Computed values

Within r²SCAN, a film, in (10-10) orientation, of MoPd5 (~8 Å slab cut parallel to {11-20} of the hexagonal parent structure, with Ag occupying the outermost Pd sites) is found to have an electron work function of 4.4 eV.

The (100) surface of V7Sn (I4/mmm) (10.6 Å film) was studied in vdW-DF3-opt1, where its electron work function equals 4.7 eV.

Zr2VSi2(100) (P4/mbm, no. 127) (slab thickness = 13.3 Å) was studied in r²SCAN, where its electron work function equals 3.6 eV.

Within GGA-PBEsol, CoPd2(100) (C2/m, no. 12) (slab thickness = 9.7 Å) is found to have an electron work function of 4.8 eV.

Within optB88-vdW, TiTaB3(001) (Cmcm, no. 63) (slab thickness = 9.2 Å) is found to have an electron work function of 4.2 eV.

Within r²SCAN+SOC, the (100) surface of TaPd2 (Immm) (4.3 Å film) is found to have an electron work function of 4.6 eV.

Sr3Au4Al2(010) (C2/m, no. 12) (slab thickness = 9.1 Å) was studied in HISS, where its electron work function equals 3.2 eV.

A film, in (11-20) orientation, of PdAuSnSb (thickness of about 8 Å, with substitution of the outermost Sn by Si) was studied in optB88-vdW, where its electron work function equals 4.8 eV.

Ca3Pt2In3(10-10) (P-62m, no. 189) (slab thickness = 19.1 Å) was studied in GGA-PBEsol, where its electron work function equals 2.9 eV.

Within r²SCAN-L, the (100) surface of MgTi2Ga2 (P4/mbm) (3.5 Å film) is found to have an electron work function of 4.0 eV.

Within r²SCAN+rVV10, MnFeB3(001) (Cmcm, no. 63) (slab thickness = 7.4 Å) is found to have an electron work function of 5.3 eV.

Within r²SCAN, Nb5Ni(100) (Cmmm, no. 65) (slab thickness = 9.1 Å) is found to have an electron work function of 4.4 eV.

Within HSE, a film, in (110) orientation, of ZrAg4 (film thickness ~14 Å, {210}-oriented with respect to the parent cubic axes) is found to have an electron work function of 4.4 eV.

Within GGA-PBEsol, a film, in (10-10) orientation, of Pd2Ga2Al (thickness ≈ 11 Å, indices referred to the ordered cell, Zn substituted for the outermost Ga) is found to have an electron work function of 4.5 eV.

Within GGA-PBEsol, a film, in (10-10) orientation, of Mg5Cu (~9 Å thick ({11-20} of the parent hexagonal lattice)) is found to have an electron work function of 3.5 eV.

A film, in (10-10) orientation, of Ti6SnSb2 (thickness ≈ 12 Å, indices referred to the ordered cell, Zr substituted for the outermost Ti) was studied in GGA-PBEsol (remark: doubtful: the cells may be in different spin or electronic states, so their differences needn't come from the stated change), where its electron work function equals 3.8 eV.

Within r²SCAN, W3Mo2Ni(010) (Amm2, no. 38) (slab thickness = 4.8 Å) is found to have an electron work function of 4.3 eV.

ordered Hf0.5Zr0.5Ga(110) (I41md, no. 109) (slab thickness = 5.4 Å) was studied in LDA, where its electron work function equals 5.0 eV.

The (110) surface of LaSc2Al3 (P4/mmm) (7.3 Å film) was studied in r²SCAN, where its electron work function equals 3.6 eV.

Within rev-vdW-DF2, HfTiSi(10-10) (P-62m, no. 189) (slab thickness = 12.0 Å) is found to have an electron work function of 3.9 eV.

A (11-20) film of LiCrSe2 (about 7 Å thick ({110} on the underlying cubic axes)) was studied in GGA-PBEsol, where its electron work function equals 4.6 eV.

Within MS-B86bl, L10 VRh(101) (slab thickness = 10.8 Å) (remark: doubtful: the cells may differ in a second way, such as a distortion that only some of them made, so their differences needn't come from the stated change) is found to have an electron work function of 4.3 eV.

LaAg2Zn(10-10) (R-3m, no. 166) (slab thickness = 7.9 Å) was studied in GGA-PBEsol, where its electron work function equals 3.4 eV.

Within r²SCAN+D4, In2AlN3(11-20) (P-3m1, no. 164) (slab thickness = 4.7 Å) is found to have an electron work function of 4.6 eV.

Within HSE12, V3GaC(110) (Cmcm, no. 63) (slab thickness = 5.7 Å) is found to have an electron work function of 3.5 eV.

Within GGA-PBEsol, Sc2Pd2Ga(100) (Immm, no. 71) (slab thickness = 6.4 Å) is found to have an electron work function of 4.1 eV.

The (100) surface of CaZn3Ga (I4mm) (8.3 Å film) was studied in GGA-PBEsol, where its electron work function equals 3.5 eV.

Within MVS, the (010) surface of PdNi2P (Cmcm) (8.3 Å film) is found to have an electron work function of 4.6 eV.

Zr3Zn4In2(010) (C2/m, no. 12) (slab thickness = 6.6 Å) was studied in GGA-PBEsol, where its electron work function equals 4.5 eV.

Ag5SF4(100) (I4/m, no. 87) (slab thickness = 7.8 Å) was studied in GGA-PBEsol, where its electron work function equals 5.7 eV.

Within GGA-PBEsol, Ti2Ni3Si4(11-20) (P-3m1, no. 164) (slab thickness = 3.8 Å) is found to have an electron work function of 4.4 eV.

Within HSE12s, a two-dimensional structure of V2CAs2 (R-3m, no. 166) (1 ML) is found to have an electron work function of 5.2 eV.